crystal	case	functional	greatest force pulling the In back [eV/Å]	rise of the In at the greatest force [Å]	angle of its flight from the normal (as the In comes clear) [degrees]	kinetic energy of its lateral motion (as the In comes clear) [eV]	kinetic energy of the slab (as the In comes clear) [eV]	largest displacement in the slab (as the In comes clear) [Å]
bare bixbyite In2O3(111)	recoil ejection of In from the surface, one trajectory, In atom with 5 In-O bonds to the surface, 0.87 Å down from the highest atom, given 17.47 eV at 25° from the outward surface normal, random unshadowed azimuth, cell area 1.78 nm², T = 0 K	r2SCAN molecular dynamics	3.45	2.63	37	1.45	1.41	1.71